Cs2HgGeSe4 (space group I-4, No. 82) by DFT-LDA -> directionally averaged hole effective mass (harmonic mean) 0.656 m_e, highest zone-center phonon frequency of the computed cell 265.0 cm^-1
MgGa2Se2STe (space group P1) by r²SCAN -> highest zone-center phonon frequency of the computed cell 333.3 cm^-1, mixing enthalpy with respect to P1 MgGa2Se3Te and P1 MgGa2S3Te 3.281 meV per atom
Al2Sn4O11 (space group P-1, No. 2) by SevenNet-l3i5+D3(BJ) (machine-learned potential) (remark: without LO-TO splitting) -> highest-frequency Γ mode without LO–TO splitting 999 cm^-1
δ-WN (space group P-6m2, No. 187), +0.75% shear strain between [0001] and [1-100] by r²SCAN -> average distance from each atom to its closest neighbor 2.183 Å, d_min(N–first shell) 2.183 Å, maximum first-shell bond length around nitrogen 2.200 Å
Hg4STe3 (space group Pmm2, No. 25) by r²SCAN -> mean atomic volume 32.9 A^3/atom
Al4Te2SeS (space group R3m, No. 160) by N12 -> effective mass of electrons 0.49 m_e
RuPd5 (space group P-62m, No. 189) by SevenNet-0 (machine-learned potential) -> mean atomic volume 15.3 A^3/atom
HgBe3S3Te (space group R3m, No. 160) by HSE -> calculated E_g 0.00 eV
ZrTe (space group P-6m2, No. 187) by CHGNet 0.3.0 (machine-learned potential) (remark: doubtful: it relaxed to a cell whose proportions differ from the given one's by over 8%) -> minimum optical phonon frequency ω_min at the Γ point (imaginary modes negative) 117.4 cm^-1
AuCu2In (space group P4/mmm, No. 123) by GGA-PBEsol -> ab-plane ρ × λ 8.267 10⁻¹⁶ Ω m², c-axis resistivity–mean free path product 8.172 10⁻¹⁶ Ω m², Hill-averaged Poisson ratio 0.375, polycrystalline longitudinal sound velocity 3.942 km s⁻¹, transverse elastic wave velocity in the polycrystal 1.763 km s⁻¹, θ_D from the mean sound velocity 239.8 K
Ta2Nb3V (space group R-3m, No. 166) by TPSS -> average DOS within approximately ±0.4 eV of the Fermi level 1.030 states/eV per atom
AlBAs2 (space group R3m, No. 160) by CHGNet 0.3.0 (machine-learned potential) -> minimum optical phonon frequency ω_min at the Γ point (imaginary modes negative) 51.50 cm^-1